Relaxed structures from a DFT study of a Ga vacancy near the interface of HfO2 on GaN(0001)

They can include metastable forms and reference structures, such as a clean host or a free molecule. Learned potentials proposed many of the starting structures, and made any amorphous part.

A periodic cell (Ga74H4Hf36N75O73, net moment 3 μB), relaxed in r2SCAN:
262
Lattice="11.4785 0 0 -0.4415 11.47 0 0.3635 -0.1144 23.3649" pbc="T T T"
N 6.728 0.518 0.047
N 0.651 1.881 0.136
N 8.909 2.719 0.107
N 5.75 3.555 0.112
N 2.69 4.13 0.105
N 10.28 7.973 0.077
N 1.003 10.39 0.072
N 7.029 8.742 0.2
N 4.179 9.476 0.181
N 3.677 1.126 0.305
N 7.971 5.77 0.318
N 4.875 6.547 0.261
N 9.369 11.077 0.254
N 1.89 7.239 0.406
Ga 0.556 8.548 0.746
Ga 8.857 9.199 0.669
Ga 2.812 10.73 0.727
Ga 8.487 0.96 0.771
Ga 5.414 1.769 0.819
Ga 10.722 3.052 0.798
Ga 7.537 3.923 0.806
Ga 4.419 4.757 0.841
Ga 9.823 6.25 0.814
Ga 5.864 10.179 0.818
Ga 0.153 0.133 0.873
Ga 2.318 2.373 0.937
Ga 6.653 7.001 1.001
Ga 3.579 7.797 1.024
N 8.496 0.874 2.732
N 0.515 8.548 2.745
N 8.914 9.259 2.691
N 2.757 10.792 2.73
N 0.099 0.105 2.794
N 5.409 1.654 2.766
N 2.316 2.387 2.847
N 10.706 3.139 2.762
N 7.599 3.928 2.773
N 4.491 4.704 2.797
N 9.806 6.219 2.764
N 5.853 10.092 2.781
N 6.702 6.98 2.896
N 3.635 7.775 2.924
N 1.417 5.462 2.996
Ga 6.741 0.384 3.411
Ga 3.651 1.088 3.402
Ga 0.53 1.88 3.444
Ga 8.932 2.646 3.397
Ga 5.833 3.432 3.416
Ga 2.756 4.172 3.447
Ga 11.102 4.926 3.393
Ga 8.053 5.699 3.443
Ga 1.827 7.28 3.408
Ga 10.241 8.016 3.385
Ga 7.169 8.796 3.414
Ga 4.094 9.571 3.44
Ga 0.994 10.293 3.404
Ga 9.355 11.03 3.371
Ga 4.931 6.468 3.49
N 9.36 11.013 5.337
N 6.733 0.325 5.357
N 3.633 1.075 5.352
N 0.524 1.852 5.384
N 8.934 2.609 5.362
N 5.837 3.387 5.364
N 2.741 4.147 5.4
N 11.114 4.905 5.372
N 8.043 5.677 5.391
N 4.945 6.444 5.422
N 1.841 7.218 5.39
N 10.233 7.971 5.356
N 7.162 8.743 5.373
N 4.079 9.511 5.388
N 0.975 10.264 5.366
Ga 11.558 0.058 5.994
Ga 8.495 0.817 5.999
Ga 5.403 1.587 5.976
Ga 2.301 2.344 5.985
Ga 10.688 3.126 6.03
Ga 7.61 3.882 5.999
Ga 4.514 4.654 6.012
Ga 1.401 5.425 6.008
Ga 9.808 6.19 6.02
Ga 6.717 6.961 6.026
Ga 3.61 7.723 6.015
Ga 0.511 8.478 6.013
Ga 8.919 9.24 6.024
Ga 5.843 10.01 6.015
Ga 2.742 10.764 6.003
N 11.553 0.036 7.948
N 5.408 1.538 7.911
N 2.299 2.312 7.926
N 7.613 3.845 7.948
N 4.517 4.621 7.946
N 2.735 10.723 7.946
N 8.489 0.771 7.955
N 10.693 3.096 8.004
N 1.399 5.38 7.977
N 9.799 6.152 7.981
N 6.705 6.927 7.985
N 3.603 7.678 7.974
N 0.5 8.433 7.973
N 8.912 9.209 7.984
N 5.83 9.961 7.961
Ga 3.641 1.044 8.535
Ga 5.833 3.318 8.533
Ga 2.752 4.092 8.539
Ga 6.718 0.262 8.594
Ga 0.552 1.798 8.601
Ga 8.915 2.544 8.585
Ga 11.114 4.892 8.646
Ga 8.025 5.637 8.593
Ga 4.93 6.404 8.605
Ga 1.837 7.168 8.602
Ga 4.069 9.457 8.602
Ga 0.957 10.227 8.559
Ga 9.369 10.977 8.643
Ga 10.212 7.93 8.652
Ga 7.149 8.71 8.657
N 6.717 0.214 10.538
N 3.662 1.016 10.453
N 5.834 3.271 10.452
N 2.789 4.043 10.47
N 7.996 5.595 10.539
N 0.949 10.199 10.49
N 0.579 1.776 10.579
N 8.91 2.487 10.554
N 4.897 6.372 10.568
N 1.813 7.124 10.582
N 10.194 7.893 10.613
N 7.131 8.691 10.612
N 4.05 9.428 10.555
N 9.386 10.949 10.608
N 11.117 4.869 10.661
Ga 2.394 2.275 11.12
Ga 10.681 3.04 11.086
Ga 7.567 3.788 11.056
Ga 4.548 4.542 11.123
Ga 1.491 5.279 11.118
Ga 0.483 8.448 11.118
Ga 2.721 10.726 11.065
Ga 11.593 -0.025 11.237
Ga 8.45 0.675 11.195
Ga 5.412 1.511 11.151
Ga 6.687 6.897 11.163
Ga 3.576 7.666 11.191
Ga 9.71 6.131 11.313
Ga 5.782 9.954 11.296
Ga 8.893 9.174 11.363
O 5.377 1.256 12.942
O 10.586 2.762 12.933
O 7.518 3.602 12.91
O 4.841 4.177 12.936
O 2.105 5.206 12.916
H 8.881 9.257 12.913
O 2.517 10.959 12.854
O 2.534 2.316 13.001
O 6.423 6.816 12.999
O 0.631 8.557 12.991
O 0.348 -0.005 13.107
O 8.291 0.554 13.13
O 9.22 6.209 13.083
O 3.385 7.812 13.075
O 5.643 9.886 13.153
Hf 0.695 1.84 13.934
Hf 8.815 2.397 13.925
Hf 1.516 6.944 13.874
Hf 3.972 0.721 14.14
Hf 6.478 5.021 14.108
Hf 5.129 7.947 14.177
Hf 3.372 4.249 14.324
Hf 1.254 10.1 14.324
O 11.417 5.875 14.629
O 4.724 5.957 14.624
Hf 6.914 10.949 14.686
Hf 9.421 6.116 15.022
O 6.833 8.884 14.956
O 1.909 0.743 15.148
O 1.5 3.319 15.086
O 8.83 4.054 15.059
O 3.107 10.336 15.145
O 10.459 1.727 15.315
O 4.025 2.414 15.431
O 2.402 5.787 15.385
O 5.593 0.288 15.544
O 1.468 8.18 15.458
O 7.777 1.653 15.607
O 7.417 6.306 15.661
O 6.005 4 15.775
O -0.11 10.096 15.787
O 8.563 10.579 15.89
O 4.299 8.246 16.103
Hf 0.67 4.776 16.266
O 9.695 7.825 16.268
Hf 10.679 0.072 16.648
Hf 5.997 2.115 16.717
Hf 7.763 8.585 16.682
O 9.994 5.139 16.801
Hf 2.518 2.017 16.908
Hf 9.281 3.036 16.929
Hf 4.191 10.232 16.851
Hf 2.965 6.98 16.956
O 6.254 10.059 17.08
Hf 0.051 8.499 17.175
O 2.395 4.094 17.269
O 4.526 5.649 17.298
O 11.344 3.369 17.43
Hf 6.534 5.37 17.447
O 0.722 6.438 17.413
O 0.891 1.088 17.631
O 7.452 3.377 17.645
O 3.537 0.318 17.687
O 2.062 8.752 17.876
O 9.758 1.328 18.009
O 6.687 7.413 17.994
O 10.618 10.11 18.14
O 4.246 2.606 18.204
O 6.12 0.792 18.356
O 8.195 9.367 18.649
Hf 10.343 5.652 18.738
O 8.385 5.845 18.663
O 4.45 9.605 18.824
Hf 3.623 4.543 18.873
O 2.958 6.542 19
O 10.744 7.62 19.096
Hf 6.389 10.389 19.114
Hf 11.462 2.224 19.157
O 5.72 4.701 19.266
O 9.997 3.735 19.436
O 1.792 3.237 19.547
Hf 4.312 0.891 19.617
Hf 2.894 8.574 19.74
Hf 7.8 7.438 19.827
Hf 9.671 10.315 19.896
O 11.428 0.45 20.249
O 2.491 10.497 20.32
O 8.382 0.005 20.369
O 6.423 8.833 20.491
O 5.291 11.332 20.713
O 5.45 2.306 20.78
O 9.869 5.9 20.907
O 9.083 8.579 20.941
O 3.796 4.567 21.048
O 2.782 1.423 21.081
O 1.486 7.748 21.061
O 11.236 9.692 21.111
O 7.817 3.25 21.189
Hf 5.978 4.247 21.174
O 6.787 6.325 21.242
O 4.029 7.609 21.17
O 11.35 2.738 21.256
Hf 10.934 7.672 21.267
Hf 7.096 1.181 21.389
Hf 1.076 11.213 21.427
Hf 9.771 3.904 21.529
O 1.126 5.153 21.455
Hf 1.805 3.245 21.595
Hf 2.656 6.252 21.961
Hf 5.717 8.016 22.136
H 9.776 11.013 22.602
H 3.978 1.113 22.654
H 8.21 5.851 22.684
N 10.922 4.628 23.308

A periodic cell (Ga74H4Hf36N75O73, charge -2, net moment 1 μB), relaxed in r2SCAN:
262
Lattice="11.4785 0 0 -0.4415 11.47 0 0.3635 -0.1144 23.3649" pbc="T T T"
N 2.673 4.022 0.007
N 6.727 0.503 0.059
N 0.623 1.809 0.136
N 8.912 2.692 0.082
N 5.77 3.518 0.091
N 10.269 7.956 0.086
N 0.991 10.385 0.088
N 4.847 6.505 0.215
N 7.017 8.712 0.212
N 4.187 9.462 0.189
N 3.661 1.088 0.332
N 7.971 5.749 0.321
N 1.889 7.321 0.324
N 9.352 11.038 0.285
Ga 8.841 9.166 0.693
Ga 2.803 10.705 0.737
Ga 8.486 0.94 0.777
Ga 5.392 1.748 0.821
Ga 10.737 3.026 0.786
Ga 7.536 3.894 0.793
Ga 4.312 4.675 0.762
Ga 9.829 6.226 0.831
Ga 0.557 8.544 0.753
Ga 5.862 10.166 0.826
Ga 0.142 0.101 0.906
Ga 2.287 2.401 0.922
Ga 6.62 6.952 0.988
Ga 3.551 7.762 1.014
N 8.482 0.848 2.741
N 8.896 9.227 2.711
N 2.744 10.758 2.745
N 0.083 0.067 2.826
N 5.395 1.625 2.772
N 10.688 3.108 2.759
N 7.584 3.898 2.769
N 4.461 4.662 2.757
N 9.791 6.189 2.777
N 0.501 8.515 2.754
N 5.84 10.064 2.791
N 2.295 2.353 2.852
N 6.678 6.944 2.888
N 3.613 7.737 2.916
N 1.386 5.414 2.957
Ga 6.725 0.361 3.411
Ga 3.625 1.069 3.393
Ga 0.519 1.859 3.442
Ga 8.925 2.627 3.394
Ga 5.802 3.416 3.394
Ga 2.686 4.181 3.416
Ga 11.145 4.907 3.388
Ga 8.041 5.669 3.434
Ga 1.792 7.173 3.377
Ga 10.235 7.98 3.39
Ga 7.148 8.757 3.411
Ga 4.074 9.527 3.434
Ga 0.984 10.251 3.413
Ga 9.338 11.001 3.38
Ga 4.898 6.415 3.462
N 6.719 0.301 5.363
N 3.621 1.048 5.356
N 0.507 1.829 5.395
N 8.916 2.583 5.368
N 5.825 3.364 5.357
N 2.739 4.11 5.411
N 11.077 4.873 5.401
N 8.023 5.654 5.392
N 4.927 6.414 5.411
N 1.829 7.206 5.402
N 10.219 7.947 5.369
N 7.146 8.715 5.377
N 4.068 9.483 5.39
N 0.961 10.24 5.38
N 9.343 10.988 5.351
Ga 11.545 0.038 5.992
Ga 8.479 0.796 6
Ga 5.388 1.568 5.968
Ga 2.291 2.327 5.978
Ga 10.671 3.107 6.035
Ga 7.593 3.859 5.992
Ga 4.493 4.625 6.003
Ga 1.387 5.397 5.955
Ga 9.792 6.16 6.021
Ga 6.694 6.932 6.017
Ga 3.59 7.694 6.004
Ga 0.504 8.449 6.013
Ga 8.906 9.213 6.024
Ga 5.828 9.986 6.01
Ga 2.731 10.739 5.998
N 5.399 1.524 7.914
N 2.286 2.291 7.932
N 2.725 10.705 7.948
N 11.539 0.019 7.955
N 8.476 0.755 7.963
N 10.678 3.075 8.02
N 7.601 3.829 7.951
N 4.51 4.604 7.95
N 1.387 5.363 7.969
N 9.782 6.138 7.994
N 6.693 6.91 7.986
N 3.595 7.661 7.977
N 0.485 8.419 7.984
N 8.899 9.194 7.991
N 5.819 9.946 7.963
Ga 3.63 1.028 8.53
Ga 5.822 3.304 8.536
Ga 2.737 4.079 8.525
Ga 6.706 0.247 8.595
Ga 0.54 1.781 8.6
Ga 8.902 2.53 8.59
Ga 11.107 4.878 8.636
Ga 8.013 5.62 8.596
Ga 4.918 6.386 8.602
Ga 1.826 7.146 8.589
Ga 4.057 9.439 8.598
Ga 0.946 10.211 8.557
Ga 9.357 10.963 8.646
Ga 10.199 7.913 8.655
Ga 7.136 8.694 8.653
N 6.711 0.204 10.545
N 3.655 1.004 10.451
N 5.827 3.262 10.46
N 2.781 4.032 10.466
N 7.987 5.583 10.549
N 0.941 10.195 10.492
N 0.569 1.767 10.581
N 8.897 2.477 10.563
N 4.889 6.362 10.571
N 1.805 7.117 10.582
N 10.185 7.882 10.621
N 7.122 8.684 10.611
N 4.042 9.421 10.556
N 9.376 10.941 10.617
N 11.109 4.861 10.665
Ga 2.385 2.265 11.114
Ga 10.672 3.032 11.086
Ga 7.559 3.777 11.075
Ga 4.535 4.532 11.126
Ga 1.485 5.271 11.117
Ga 0.475 8.443 11.113
Ga 2.713 10.718 11.07
Ga 11.586 -0.031 11.243
Ga 8.442 0.668 11.212
Ga 5.402 1.501 11.152
Ga 6.678 6.891 11.158
Ga 3.57 7.658 11.19
Ga 9.702 6.119 11.324
Ga 5.774 9.946 11.301
Ga 8.884 9.164 11.365
O 5.369 1.261 12.944
O 10.577 2.76 12.933
O 7.527 3.611 12.935
O 4.838 4.19 12.941
O 2.117 5.223 12.909
H 8.873 9.244 12.915
O 2.519 10.962 12.86
O 2.535 2.3 12.992
O 6.433 6.84 12.996
O 0.627 8.576 12.985
O 0.347 0.006 13.11
O 8.291 0.557 13.147
O 9.221 6.194 13.1
O 3.395 7.828 13.073
O 5.636 9.886 13.159
Hf 0.694 1.861 13.939
Hf 1.525 6.965 13.859
Hf 8.82 2.4 13.959
Hf 3.956 0.752 14.145
Hf 6.479 5.045 14.111
Hf 5.15 7.986 14.172
Hf 3.38 4.279 14.345
Hf 1.248 10.116 14.327
O 11.43 5.902 14.631
O 4.736 5.985 14.62
Hf 6.926 10.985 14.737
O 1.492 3.379 15.035
Hf 9.439 6.11 15.042
O 6.859 8.907 14.967
O 8.887 4.048 15.096
O 1.886 0.776 15.168
O 3.087 10.383 15.165
O 10.471 1.731 15.323
O 3.999 2.443 15.425
O 2.416 5.837 15.369
O 1.482 8.209 15.44
O 5.578 0.327 15.553
O 7.778 1.638 15.61
O 7.437 6.298 15.645
O 6.016 4.014 15.769
O -0.114 10.101 15.789
O 8.586 10.604 15.912
O 4.322 8.3 16.085
Hf 0.699 4.811 16.271
O 9.708 7.831 16.28
Hf 10.733 0.106 16.678
Hf 6 2.146 16.744
Hf 7.801 8.644 16.694
O 10.051 5.144 16.835
Hf 2.519 2.064 16.939
Hf 2.993 7.026 16.94
Hf 4.19 10.276 16.862
Hf 9.339 3.056 16.981
O 6.263 10.109 17.073
O 2.456 4.157 17.209
Hf 0.07 8.524 17.188
O 4.576 5.71 17.276
O 11.443 3.327 17.379
Hf 6.567 5.398 17.448
O 0.749 6.481 17.413
O 7.483 3.404 17.635
O 3.556 0.376 17.702
O 0.927 1.055 17.659
O 2.091 8.81 17.846
O 9.789 1.342 18.027
O 6.717 7.454 17.979
O 4.305 2.659 18.161
O 10.631 10.129 18.157
O 6.149 0.83 18.364
O 8.407 5.891 18.668
O 8.197 9.427 18.658
Hf 10.359 5.717 18.77
O 4.458 9.671 18.829
Hf 3.667 4.593 18.851
O 2.99 6.594 18.956
O 10.763 7.675 19.096
Hf 6.396 10.439 19.131
Hf 11.554 2.268 19.18
O 5.763 4.736 19.255
O 10.049 3.753 19.378
O 1.894 3.238 19.473
Hf 4.323 0.933 19.643
Hf 2.89 8.621 19.739
Hf 7.785 7.482 19.835
Hf 9.681 10.366 19.914
O 11.441 0.488 20.257
O 8.387 0.048 20.397
O 2.478 10.522 20.355
O 6.419 8.869 20.503
O 5.744 -0.09 20.726
O 5.466 2.349 20.761
O 9.907 5.914 20.903
O 9.087 8.603 20.931
O 3.825 4.631 20.969
O 1.468 7.787 20.994
O 2.804 1.443 21.067
O 4.032 7.656 21.135
O 11.434 2.799 21.239
O 7.844 3.291 21.163
Hf 5.984 4.289 21.187
O 6.798 6.35 21.231
O 11.214 9.746 21.161
Hf 10.94 7.714 21.291
Hf 7.108 1.238 21.426
O 1.155 5.19 21.377
Hf 9.828 3.901 21.518
Hf 1.074 11.274 21.48
Hf 1.96 3.33 21.63
Hf 2.65 6.31 21.961
Hf 5.696 8.032 22.154
H 9.78 10.96 22.635
H 3.962 1.095 22.684
H 8.229 5.83 22.686
N 10.916 4.61 23.309

A periodic cell (Ga74H4Hf36N75O73, charge -1), relaxed in r2SCAN:
262
Lattice="11.4785 0 0 -0.4415 11.47 0 0.3635 -0.1144 23.3649" pbc="T T T"
N 6.763 0.532 0.039
N 2.722 4.053 0.035
N 0.693 1.887 0.123
N 8.974 2.772 0.124
N 5.788 3.554 0.12
N 10.304 7.998 0.062
N 1.004 10.425 0.057
N 7.044 8.728 0.187
N 4.219 9.489 0.174
N 9.387 11.092 0.245
N 3.695 1.115 0.317
N 8.049 5.757 0.292
N 4.892 6.529 0.257
N 1.947 7.409 0.386
Ga 8.864 9.209 0.667
Ga 2.833 10.733 0.717
Ga 8.523 1 0.759
Ga 5.428 1.775 0.823
Ga 10.802 3.118 0.759
Ga 7.551 3.927 0.817
Ga 4.357 4.708 0.806
Ga 9.898 6.257 0.794
Ga 0.568 8.608 0.762
Ga 5.897 10.183 0.806
Ga 0.174 0.169 0.877
Ga 2.353 2.437 0.964
Ga 6.685 6.974 0.983
Ga 3.63 7.818 1.052
N 8.516 0.883 2.721
N 10.729 3.159 2.731
N 9.833 6.209 2.739
N 0.527 8.552 2.748
N 8.928 9.261 2.683
N 2.772 10.785 2.725
N 0.115 0.11 2.794
N 5.426 1.649 2.768
N 7.612 3.928 2.776
N 4.496 4.691 2.783
N 5.873 10.092 2.774
N 2.335 2.382 2.872
N 1.428 5.449 2.935
N 6.724 6.969 2.881
N 3.656 7.77 2.94
Ga 6.762 0.386 3.401
Ga 3.66 1.089 3.4
Ga 0.548 1.896 3.434
Ga 8.966 2.659 3.379
Ga 5.832 3.437 3.405
Ga 2.719 4.217 3.433
Ga 11.191 4.945 3.389
Ga 8.084 5.696 3.429
Ga 1.827 7.207 3.377
Ga 10.26 8.008 3.373
Ga 7.181 8.787 3.399
Ga 4.108 9.565 3.439
Ga 1.011 10.289 3.405
Ga 9.371 11.034 3.36
Ga 4.944 6.445 3.472
N 10.244 7.967 5.349
N 9.373 11.011 5.331
N 6.749 0.323 5.352
N 3.648 1.067 5.355
N 0.533 1.854 5.383
N 8.95 2.607 5.352
N 5.852 3.382 5.361
N 2.764 4.135 5.417
N 11.109 4.899 5.393
N 8.056 5.677 5.383
N 4.96 6.437 5.414
N 1.856 7.23 5.396
N 7.174 8.739 5.364
N 4.095 9.511 5.39
N 0.986 10.267 5.368
Ga 0.092 0.062 5.984
Ga 8.509 0.818 5.986
Ga 5.416 1.585 5.966
Ga 2.316 2.348 5.975
Ga 10.699 3.131 6.028
Ga 7.623 3.879 5.982
Ga 4.521 4.647 6.005
Ga 1.415 5.423 5.962
Ga 9.821 6.184 6.016
Ga 6.726 6.955 6.011
Ga 3.618 7.717 5.999
Ga 0.529 8.473 6.001
Ga 8.933 9.236 6.009
Ga 5.857 10.008 6.005
Ga 2.755 10.761 6
N 11.561 0.034 7.946
N 8.498 0.769 7.949
N 5.417 1.534 7.909
N 2.307 2.304 7.929
N 7.623 3.841 7.94
N 4.531 4.618 7.949
N 2.743 10.719 7.948
N 10.702 3.09 8.011
N 1.409 5.378 7.968
N 9.805 6.153 7.985
N 6.714 6.925 7.977
N 3.616 7.675 7.972
N 0.506 8.433 7.972
N 8.92 9.208 7.977
N 5.84 9.958 7.957
Ga 3.649 1.041 8.529
Ga 5.843 3.316 8.523
Ga 2.758 4.092 8.522
Ga 6.727 0.259 8.582
Ga 0.561 1.794 8.596
Ga 8.925 2.543 8.576
Ga 11.127 4.892 8.628
Ga 8.034 5.635 8.581
Ga 4.939 6.401 8.596
Ga 1.846 7.162 8.583
Ga 10.22 7.929 8.644
Ga 7.159 8.704 8.644
Ga 4.077 9.451 8.592
Ga 0.963 10.223 8.552
Ga 9.378 10.975 8.632
N 5.839 3.265 10.447
N 6.725 0.21 10.532
N 3.667 1.012 10.453
N 2.795 4.039 10.466
N 8 5.591 10.53
N 0.953 10.197 10.489
N 0.584 1.772 10.584
N 8.916 2.485 10.551
N 4.903 6.368 10.567
N 1.818 7.122 10.578
N 10.199 7.893 10.61
N 7.138 8.685 10.605
N 4.054 9.426 10.552
N 9.391 10.946 10.603
N 11.123 4.867 10.656
Ga 7.572 3.786 11.044
Ga 5.419 1.506 11.143
Ga 2.399 2.273 11.114
Ga 10.688 3.041 11.076
Ga 4.553 4.537 11.114
Ga 1.496 5.278 11.106
Ga 0.489 8.445 11.112
Ga 2.724 10.721 11.061
Ga 11.596 -0.03 11.235
Ga 8.458 0.674 11.184
Ga 6.693 6.891 11.155
Ga 3.58 7.663 11.185
Ga 9.716 6.128 11.299
Ga 5.79 9.948 11.281
Ga 8.898 9.171 11.355
O 5.379 1.238 12.936
O 10.584 2.766 12.932
O 7.512 3.6 12.9
O 4.834 4.164 12.933
O 2.101 5.2 12.916
H 8.876 9.262 12.907
O 2.501 10.956 12.853
O 2.532 2.31 13.005
O 6.428 6.809 12.995
O 0.628 8.554 12.992
O 0.333 -0.008 13.113
O 8.301 0.559 13.123
O 9.222 6.206 13.066
O 3.388 7.81 13.073
O 5.652 9.875 13.14
Hf 0.691 1.84 13.928
Hf 8.815 2.411 13.917
Hf 1.508 6.939 13.871
Hf 3.968 0.711 14.127
Hf 6.472 5.011 14.112
Hf 5.138 7.945 14.162
Hf 3.366 4.248 14.319
Hf 1.241 10.095 14.335
O 11.404 5.882 14.63
O 4.711 5.953 14.608
Hf 6.926 10.951 14.666
Hf 9.397 6.135 15.009
O 6.84 8.893 14.955
O 1.48 3.315 15.092
O 8.794 4.056 15.056
O 3.098 10.338 15.144
O 1.886 0.737 15.156
O 10.459 1.767 15.341
O 4.035 2.399 15.423
O 2.388 5.773 15.391
O 5.597 0.265 15.525
O 1.469 8.175 15.457
O 7.757 1.642 15.588
O 7.39 6.299 15.653
O 5.989 3.986 15.772
O -0.108 10.103 15.812
O 8.568 10.611 15.897
O 4.305 8.255 16.087
O 9.672 7.847 16.229
Hf 0.653 4.783 16.271
Hf 10.677 0.094 16.667
Hf 6.009 2.092 16.684
Hf 7.753 8.586 16.69
O 9.951 5.166 16.773
Hf 4.195 10.232 16.848
Hf 2.524 2.004 16.892
Hf 9.27 3.041 16.942
Hf 2.96 7.006 16.931
O 6.252 10.046 17.097
Hf 0.023 8.49 17.198
O 2.35 4.049 17.276
O 4.502 5.63 17.269
O 0.713 6.436 17.416
Hf 6.496 5.348 17.463
O 7.429 3.345 17.636
O 11.279 3.494 17.562
O 3.509 0.281 17.671
O 0.893 1.191 17.701
O 2.005 8.75 17.896
O 9.761 1.349 18.009
O 6.696 7.391 17.992
O 10.61 10.134 18.153
O 6.067 0.774 18.329
O 4.138 2.578 18.266
Hf 10.317 5.583 18.734
O 8.353 5.781 18.68
O 8.184 9.365 18.652
O 4.414 9.569 18.814
Hf 3.562 4.559 18.887
O 2.995 6.588 18.941
O 10.617 7.583 19.044
Hf 6.365 10.36 19.134
Hf 11.469 2.299 19.256
O 5.675 4.667 19.274
O 9.902 3.678 19.503
Hf 4.281 0.864 19.593
O 1.687 3.566 19.687
Hf 7.807 7.412 19.822
Hf 2.872 8.527 19.761
Hf 9.648 10.323 19.9
O 11.348 0.481 20.308
O 8.34 -0.003 20.355
O 2.486 10.46 20.369
O 6.391 8.781 20.467
O 5.268 11.318 20.7
O 5.379 2.292 20.806
O 9.881 5.879 20.902
O 2.684 1.439 20.96
O 3.687 4.643 21.007
O 1.398 7.483 20.955
O 9.058 8.599 20.954
O 11.289 9.655 21.013
O 7.762 3.223 21.199
Hf 5.921 4.23 21.204
O 6.783 6.294 21.226
O 3.946 7.596 21.247
O 11.379 2.811 21.316
Hf 10.881 7.665 21.275
Hf 7.059 1.179 21.392
Hf 1.045 11.209 21.432
Hf 9.735 3.878 21.571
Hf 1.943 3.218 21.715
Hf 2.563 6.248 22.142
Hf 5.685 7.991 22.143
O 0.77 5.141 22.235
H 9.788 11.044 22.593
H 4.012 1.129 22.67
H 8.252 5.845 22.665
N 11.155 4.733 23.148
